Crystal & Symmetry & System & Theory & Remark & Result \\
\hline
amorphous In-Ga-Zn oxide (In:Ga:Zn = 1:3:6) & - & O atom (bonded to 2 Ga and 1 Zn; 3.45 Å from the defect) at an O vacancy (charge +2; the missing O was bonded to 1 In and 3 Zn; nearest metals Zn at 2.2 Å, Zn at 2.2 Å, Zn at 2.3 Å, In at 2.4 Å and Zn at 3.0 Å) & r²SCAN & not checked against measurements; a learned potential made the glass; includes a lasting rearrangement of the glass; without the cell's charged background, about 0.2 eV higher per unit of positive charge; with the core hole its sign may differ & initial-state O 1s binding-energy shift (relative to its element's mean in the defect-free film) 0.42 eV; initial-state O 1s binding-energy shift (relative to the same atom without the defect) 0.19 eV \\
interstitial O in amorphous In-Ga-Zn-O with an In:Ga:Zn atomic ratio of 1:1:4 & - & site adopting a peroxide structure at charge 0, where one O sits 2.00 Å from Zn and 2.20 Å from In, and the other 1.97 and 1.99 Å from two Zn, electron chemical potential at the CBM, energies relative to ½O2 & HSE06 (relaxed in HSE06) & a learned potential made the glass; not checked against measurements, and a related check on crystals missed; one site in one model; includes a lasting rearrangement of the glass & formation energy (charge -2) -1.30 eV \\
CH3 on MeCp-covered Ru(0001) (MeCp coverage 1.9 nm⁻²) & - & surface cell area 1.59 nm² & rev-vdW-DF2 & - & net Bader charge on the adsorbate -0.33 e; work function change on adsorption -0.08 eV; highest harmonic wavenumber of the adsorbate 2868 cm-1 \\
germanium-doped BAs (F-43m) with a dopant concentration of 5.7×10²⁰ atoms/cm³ (1.56% of the arsenic replaced) & - & periodic charge-neutral doping, pristine r2SCAN lattice constants, SOC not included & r²SCAN & the same calculation in HSE06 missed its lab check & calculated change in the band gap (undoped host with as many holes in jellium) 0.009 eV; optical effective mass (undoped host with as many holes in jellium) 0.327 m_e; unscreened plasma energy (undoped host with as many holes in jellium) 1.55 eV \\
gaseous ZnCl2(PH3) & - & name: dichloro(phosphine)zinc & binary-encounter-Bethe (BEB) theory on G0W0 levels//ωB97X-D3(BJ) & not checked against measurements & total electron-impact ionization cross section at 100 eV 14.1 Å²; total electron-impact ionization cross section at 200 eV 11.2 Å²; total electron-impact ionization cross section at 500 eV 6.80 Å²; total electron-impact ionization cross section at 1000 eV 4.22 Å² \\
rutile GeO$_2$ (P42/mnm) with Ce/(Ce+Ge) = 6.25% (2.2×10²¹ cm⁻³) & - & periodic array of neutral dopants, at the undoped r2SCAN lattice, a competing form, site symmetry mm2 & r²SCAN & not checked against measurements & energy relative to the preferred form with site symmetry mmm -0.010 eV; mean nearest-neighbor distance of Ce 2.133 Å; shortest nearest-neighbor distance of Ce 2.098 Å; longest nearest-neighbor distance of Ce 2.168 Å; displacement of Ce from the lattice site 0.19 Å \\
HfZrO4 & Pc & Ga on Hf's site next to La on Zr's site, polar orthorhombic phase, Hf and Zr in alternate (001) planes, charge -2 & r²SCAN & such values missed their lab check, which had only other elements & initial-state Zr 3d binding-energy shift from the perfect crystal (one atom 4.7 Å from the defect's centre) -0.46 eV \\
the aqueous cleavage of the Si-O bond of Si(CH3)(OH)2-OSiH3 (a cluster model of a low-k organosilicate) by water & - & 4 further explicit waters, in pure water, associative path & ωB97M-V/SMD//B3LYP-D4 & this method missed its lab check & Gibbs energy of the reactant complex relative to the separated reactants (25 °C) 12.4 kJ/mol; Gibbs energy of the first transition state relative to the separated reactants (Si-O forms and 2 H transfers, 25 °C) 99.6 kJ/mol; Gibbs energy of the intermediate relative to the separated reactants (adduct, 25 °C) 99.0 kJ/mol; Gibbs energy of the second transition state relative to the separated reactants (Si-O breaks and H transfer, 25 °C) 101.4 kJ/mol; Gibbs energy of the product complex relative to the separated reactants (25 °C) 26.6 kJ/mol \\
the aqueous reaction Si(OH)2(NH2)(N(SiH3)2) + H2O2 → Si(OH)2(NH2)(OOH) + SiH3(NHSiH3) & - & undissociated molecules at 1 mol/L in pure water, no explicit solvent & r2SCAN-D4/SMD//B3LYP-D4 & checked against only a few measurements & Gibbs energy of reaction at 25 °C -26.3 kJ/mol \\
amorphous InZnO_x (In/Zn = 1/1) & - & In atom (neighbours O at 2.13, 2.15, 2.21, 2.22 and 2.28 Å; H at 1.93 Å; nearest metal Zn at 3.13 Å; 1.92 Å from the defect) at an O vacancy holding one H (charge +1; as H on metal; the missing O was bonded to 3 In; nearest metals In at 1.9 Å, In at 2.3 Å, In at 2.6 Å, Zn at 3.3 Å and Zn at 3.3 Å) & r²SCAN & such values missed their lab check, which had only other elements; a learned potential made the glass; includes a lasting rearrangement of the glass & quadrupole coupling C_Q of ¹¹⁵In 148 MHz; field-gradient asymmetry η 0.40 \\
wurtzite Zn0.67Mg0.33O with S on 8.33% of the anion sites & - & stress-free, one quasi-random Zn32Mg16O44S4 cell, single domain & GGA-PBEsol & not checked against measurements & piezoelectric constant e33 1.32 C/m²; piezoelectric constant e31 -0.59 C/m²; piezoelectric constant e15 -0.45 C/m²; piezoelectric constant e31,f of a clamped film -1.26 C/m² \\
amorphous 1:3:2 indium-gallium-zinc oxide & - & Zn atom (bonded to 4 O; 3.79 Å from the defect) at an O vacancy (charge 0; the missing O was bonded to 2 Ga and 1 Zn; nearest metals Ga at 1.7 Å, Ga at 1.7 Å, Zn at 2.8 Å, Ga at 3.2 Å and Ga at 3.3 Å) & HSE06 on r2SCAN geometries & such values missed their lab check; a learned potential made the glass & quadrupole coupling C_Q of ⁶⁷Zn -37.1 MHz \\
NbSi2 & P6222, #180 & sodium impurity atoms dissolved, element-rich limits at μ_i = μ_i(pure element) or where a vacancy formation energy reaches zero, other compounds neglected & r²SCAN & this method missed its lab check & equilibrium activation energy of diffusion by Si vacancies, from its most stable site (Nb-rich) 2.39 eV; equilibrium activation energy of diffusion by Si vacancies, from its most stable site (Si-rich) 3.73 eV \\
reaction Cu(acac)2(g) + SiH4(g) → Cu(s) + SiH3OC(CH3)(CHC(CH3)(O))(g) + CH3CHCH2(g) + 1/2 C2H4(g) + CO2(g) & - & acac: acetylacetonate & r2SCAN+rVV10//rev-vdW-DF2 & this method missed its lab check, putting depositions too far uphill & electronic reaction energy -0.45 eV; reaction free energy with each gas at 1 bar (200 °C) -1.64 eV; reaction free energy with each gas at 1 bar (300 °C) -1.89 eV; reaction free energy with each gas at 1 bar (400 °C) -2.13 eV \\
ZnTe (F-43m) with 6.25% of the Te atoms replaced by Cl (1.1×10²¹ cm⁻³) & - & periodic dopant array, charge state q = 0, cell fixed to the undoped r2SCAN+rVV10 lattice, no SOC & TASK on r2SCAN geometries & the same calculation in HSE06 missed its lab check; the sampled k-points may miss some valleys & rise of the absorption edge (undoped host with as many electrons in jellium) 0.643 eV; optical effective mass (undoped host with as many electrons in jellium) 0.301 m_e; unscreened plasma energy (undoped host with as many electrons in jellium) 2.26 eV \\
α-Al2O3 & R-3c, #167 & Na incorporated on the Al sublattice, charge 0, spin 1, about C1 symmetry, nucleus: Al with 6 O at 1.81 to 2.02 Å, 1.88 Å from the atom with the most spin, mean of 2 alike & PBEsol on HSE06 geometries & the isotropic part lacks core polarization & isotropic ²⁷Al hyperfine coupling a -8.93 MHz; axial ²⁷Al hyperfine coupling b (A∥ = a + 2b) 0.27 MHz \\
non-crystalline SiC hydrogenated to 42 at.% H (cell formula Si40C44H60) & - & reaction Si-C + H2S → Si-SH + H-C of one molecule with one Si-C bond, one 1.9 Å bond, chosen for its low-lying saddle point, between the attacked Si (bonded to 4 C) and the leaving C (bonded to 4 Si, at 84°, 104° and 136° to the bond) & r2SCAN+rVV10 & this method missed its lab check on reaction energies; the glass is a bond-switching model & free energy of reaction (each gas at 1 bar, 25 °C) 1.29 eV; free energy of reaction (each gas at 1 bar, 400 °C) 1.95 eV; free energy of reaction (each gas at 1 bar, 900 °C) 2.79 eV \\
Si & - & N in an interstitial position adjacent to a C substitutional, total magnetization (μB): 1 for q = 0, 0 for q = -1 & r²SCAN & this method missed its lab check & transition level above valence band (0/-1) 0.72 eV; transition level below conduction band (0/-1) 0.06 eV \\
vapor-phase oxidative addition (OA) step RhCl3 + HBr → RhHBrCl3 & - & - & ωB97M-V//ωB97X-D3(BJ) & - & Eckart tunneling factor at the highest transition state (100 °C, triplet path) 1.3; Eckart tunneling factor at the highest transition state (200 °C, triplet path) 1.2; Eckart tunneling factor at the highest transition state (300 °C, triplet path) 1.1; Eckart tunneling factor at the highest transition state (400 °C, triplet path) 1.1 \\
ionization of [Sc(NO3)(H2O)5]²⁺ in water to H⁺ and the conjugate base [Sc(NO3)(OH)(H2O)4]⁺ & - & ligand, in any protonation state: nitrate & ωB97M-V/SMD//B3LYP-D4 with 12 explicit outer waters & this method missed its lab check; the method's mean absolute error on like measurements is 1.6 log units; a species may have a lower form & pKa at 25 °C 5.2; standard Gibbs energy of reaction at 25 °C 29.9 kJ/mol \\
homogeneous gas-phase protolytic reaction between WCl6 and CH3SH producing W(CH3S)Cl5 and HCl & - & - & ωB97X-D3(BJ) & - & W-Cl distance (reacting bond in the first reactant) 2.27 Å; W-Cl Mayer bond order (reacting bond in the first reactant) 1.17; Hirshfeld charge on the W in the first reactant 0.57 e; H-S distance (reacting bond in the second reactant) 1.34 Å; H-S Mayer bond order (reacting bond in the second reactant) 0.98 \\
AlN & - & Zn incorporated on the Al sublattice adjacent to Ga incorporated on the Al sublattice, charge 0, spin 1/2, about Cs symmetry, nucleus: Zn with 4 N at 1.96 to 2.21 Å, part of the defect, 2.21 Å from the atom with the most spin & HSE & - & quadrupole coupling eQVzz/h of ⁶⁷Zn 54.1 MHz; field-gradient asymmetry η 0.02; net spin on the atom (in its Voronoi cell) 0.048 electrons; net s spin on the atom (in its PAW sphere) -0.011 electrons; net p spin on the atom (in its PAW sphere) 0.016 electrons; net d spin on the atom (in its PAW sphere) 0.046 electrons \\
β-Ga2O3 & C2/m, #12 & Zn incorporated on the Ga sublattice adjacent to Mg incorporated on the Ga sublattice, lowest formation energy configuration for each q & HSE & the spin is unsure; the supercell may bias an open shell's anisotropy; not checked against measurements & transition level above the valence band top at a hydrostatic volume change of -1.5% (0/-1) 0.975 eV; transition level above the valence band top at a hydrostatic volume change of +1.5% (0/-1) 1.026 eV; transition level above the valence band top at -2% biaxial strain in the (001) plane (0/-1) 0.887 eV; transition level above the valence band top at +2% biaxial strain in the (001) plane (0/-1) 1.041 eV; transition level above the valence band top at -1% strain under uniaxial stress along [100] (0/-1) 0.958 eV; transition level above the valence band top at +1% strain under uniaxial stress along [100] (0/-1) 1.042 eV \\
pristine MgO(100) & - & Zr atom (bonded to 4 N, and to O of the surface) of intact adsorbed Zr(NMe2)4, adsorbate coverage of 0.71 per nm² & PBEsol ΔSCF on r2SCAN+rVV10 geometries & not checked against measurements; less sure for a transition metal in a compound & core-level Zr 3d5/2 binding-energy shift (relative to Zr bonded to 4 N in gaseous Zr(NMe2)4) -0.15 eV \\